DFT results

r2SCAN+U run on monoclinic NaCaMn2(HPO4)2(PO4) in C2/c, monoclinic finished: mean net atomic charge of Na from Bader analysis = 0.90 e, mean net atomic charge of Ca from Bader analysis = 1.68 e, mean net atomic charge of Mn from Bader analysis = 1.60 e, mean net atomic charge of H from Bader analysis = 0.67 e, mean net atomic charge of P from Bader analysis = 3.87 e, mean net atomic charge of O from Bader analysis = -1.56 e
r2SCAN+rVV10 run on orthorhombic tantalum(V) fluoride (TaF5) in Pnma, orthorhombic finished: mean net atomic charge of Ta from Bader analysis = 3.27 e, mean net atomic charge of F from Bader analysis = -0.65 e
r2SCAN run on monoclinic La6N3SeS2 in C2/m, monoclinic finished: mean net atomic charge of La from Bader analysis = 1.64 e, mean net atomic charge of N from Bader analysis = -1.87 e, mean net atomic charge of Se from Bader analysis = -1.37 e, mean net atomic charge of S from Bader analysis = -1.44 e
r2SCAN run on orthorhombic Y2Ni5Si3 in Ibam, orthorhombic finished: mean net atomic charge of Y from Bader analysis = 1.76 e, mean net atomic charge of Ni from Bader analysis = -0.69 e, mean net atomic charge of Si from Bader analysis = -0.03 e
r2SCAN+rVV10 run on monoclinic arsenious sulfide (As2S3) in C2/m, monoclinic finished: mean net atomic charge of As from Bader analysis = 0.88 e, mean net atomic charge of S from Bader analysis = -0.59 e
r2SCAN run on hexagonal Nb5CuSn3 in P6_3/mcm, hexagonal finished: mean net atomic charge of Nb from Bader analysis = 0.74 e, mean net atomic charge of Cu from Bader analysis = -0.85 e, mean net atomic charge of Sn from Bader analysis = -0.95 e
r2SCAN run on tetragonal SrCaMgZn in P4mm, tetragonal finished: mean net atomic charge of Sr from Bader analysis = 1.18 e, mean net atomic charge of Ca from Bader analysis = 1.24 e, mean net atomic charge of Mg from Bader analysis = -0.91 e, mean net atomic charge of Zn from Bader analysis = -1.51 e
r2SCAN+rVV10 run on monoclinic LaBrCl2 in P2_1/m, monoclinic finished: mean net atomic charge of La from Bader analysis = 2.10 e, mean net atomic charge of Br from Bader analysis = -0.66 e, mean net atomic charge of Cl from Bader analysis = -0.72 e
r2SCAN+U run on triclinic Mn5Nb(PO4)6 in P1, triclinic finished: mean net atomic charge of Mn from Bader analysis = 1.84 e, mean net atomic charge of Nb from Bader analysis = 2.99 e, mean net atomic charge of P from Bader analysis = 3.90 e, mean net atomic charge of O from Bader analysis = -1.48 e
r2SCAN run on tetragonal WRu2P in P4/mmm, tetragonal finished: mean net atomic charge of W from Bader analysis = 0.60 e, mean net atomic charge of Ru from Bader analysis = -0.26 e, mean net atomic charge of P from Bader analysis = -0.08 e
r2SCAN+U run on rhombohedral Cs2Cu3CrF12 in R-3m, rhombohedral finished: mean net atomic charge of Cs from Bader analysis = 0.95 e, mean net atomic charge of Cu from Bader analysis = 1.46 e, mean net atomic charge of Cr from Bader analysis = 2.32 e, mean net atomic charge of F from Bader analysis = -0.72 e
r2SCAN run on tetragonal YMgRh4In2 in P4/mmm, tetragonal finished: mean net atomic charge of Y from Bader analysis = 1.64 e, mean net atomic charge of Mg from Bader analysis = 1.60 e, mean net atomic charge of Rh from Bader analysis = -1.03 e, mean net atomic charge of In from Bader analysis = 0.43 e
r2SCAN run on Sr3Pd7Ga2 in R-3m finished: mean net atomic charge of Sr from Bader analysis = 1.35 e, mean net atomic charge of Pd from Bader analysis = -0.70 e, mean net atomic charge of Ga from Bader analysis = 0.41 e
r2SCAN run on tetragonal MgPt9Al2 in P4/mmm, tetragonal finished: mean net atomic charge of Mg from Bader analysis = 1.66 e, mean net atomic charge of Pt from Bader analysis = -0.67 e, mean net atomic charge of Al from Bader analysis = 2.17 e
r2SCAN+rVV10 run on Rb2TlRhBr6 in Fm-3m finished: mean net atomic charge of Rb from Bader analysis = 0.89 e, mean net atomic charge of Tl from Bader analysis = 0.73 e, mean net atomic charge of Rh from Bader analysis = 0.70 e, mean net atomic charge of Br from Bader analysis = -0.53 e
r2SCAN run on orthorhombic V3Pd5 in Cmmm, orthorhombic finished: mean net atomic charge of V from Bader analysis = 1.09 e, mean net atomic charge of Pd from Bader analysis = -0.65 e
r2SCAN run on cubic Zr6PtSn in Pm-3, cubic finished: mean net atomic charge of Zr from Bader analysis = 0.72 e, mean net atomic charge of Pt from Bader analysis = -2.62 e, mean net atomic charge of Sn from Bader analysis = -1.69 e
r2SCAN+rVV10 run on Y5Si2Te2 in Cmce finished: mean net atomic charge of Y from Bader analysis = 1.49 e, mean net atomic charge of Si from Bader analysis = -2.13 e, mean net atomic charge of Te from Bader analysis = -1.60 e
r2SCAN run on Zr3Mn3Ge2Si in P-62m finished: mean net atomic charge of Zr from Bader analysis = 1.42 e, mean net atomic charge of Mn from Bader analysis = 0.13 e, mean net atomic charge of Ge from Bader analysis = -1.66 e, mean net atomic charge of Si from Bader analysis = -1.34 e
r2SCAN run on La6Rh3Sn in P21/m finished: mean net atomic charge of La from Bader analysis = 1.21 e, mean net atomic charge of Rh from Bader analysis = -1.84 e, mean net atomic charge of Sn from Bader analysis = -1.74 e
r2SCAN run on orthorhombic NbO(AsO4) in Pna2_1, orthorhombic finished: mean net atomic charge of Nb from Bader analysis = 2.99 e, mean net atomic charge of As from Bader analysis = 2.96 e, mean net atomic charge of O from Bader analysis = -1.19 e
r2SCAN+U+rVV10 run on monoclinic KCuCoBr5 in C2/c, monoclinic finished: mean net atomic charge of K from Bader analysis = 0.86 e, mean net atomic charge of Cu from Bader analysis = 0.84 e, mean net atomic charge of Co from Bader analysis = 1.08 e, mean net atomic charge of Br from Bader analysis = -0.56 e
r2SCAN run on orthorhombic Sc2PtGa3 in Pmm2, orthorhombic finished: mean net atomic charge of Sc from Bader analysis = 1.57 e, mean net atomic charge of Pt from Bader analysis = -1.64 e, mean net atomic charge of Ga from Bader analysis = -0.50 e
r2SCAN run on hexagonal ZrCuAg in P-6m2, hexagonal finished: mean net atomic charge of Zr from Bader analysis = 1.27 e, mean net atomic charge of Cu from Bader analysis = -0.50 e, mean net atomic charge of Ag from Bader analysis = -0.77 e